DFT results

Within PBE+D3(BJ), a sheet of Bi2InSbS6 (Cm) (1 layer) (remark: doubtful) is found to have an E$_{vac}$ − E$_{CBM}$ of 5.0 eV.
A 2D sheet of indium monotelluride (P$\bar{6}$m2) (layer count 2) was studied in PBEsol, where its E$_{vac}$ − E$_{CBM}$ equals 4.2 eV.
Within LDA, a (110) slab of thorium orthosilicate (roughly 13 Å in thickness, outermost O sites occupied by Se) is found to have an E$_{vac}$ − E$_{CBM}$ of 4.2 eV.
The (010) surface of monoclinic HfO2 (P21/c) (10.3 Å film) was studied in HSE06@PBE, where its E$_{vac}$ − E$_{CBM}$ equals 1.6 eV. Measurements on HfO2 (phase not stated) find an electron affinity of 2.7 eV.
Within HSE06@PBE, a 2D sheet of Ge$_2$Bi$_3$SbTe$_8$ (Pm) (layer count 2) (remark: doubtful) is found to have an E$_{vac}$ − E$_{CBM}$ of 4.0 eV.
Within PBE0, a (0 1 0)-oriented surface of ScGa$_2$Al$_3$N$_6$ (C2/m) (t$_{film}$ = 8.9 Å) is found to have an E$_{vac}$ − E$_{CBM}$ of 3.9 eV.
Within r2SCAN+rVV10, a (0 1 0)-oriented surface of SnGeO$_4$ (Cmmm) (t$_{film}$ = 13.3 Å) is found to have an E$_{vac}$ − E$_{CBM}$ of 6.6 eV.
Within HSE06@PBE, a (0001)-oriented surface of α-quartz silicon dioxide (P3$_2$21) (t$_{film}$ = 11.0 Å) is found to have an E$_{vac}$ − E$_{CBM}$ of 4.2 eV. Measurements on SiO2 (phase not stated) find an electron affinity of 0.9 eV.